First-principles data

RuCo [Pmma]
functional: PET-OMat-S (machine-learned potential)
bulk modulus: 229 GPa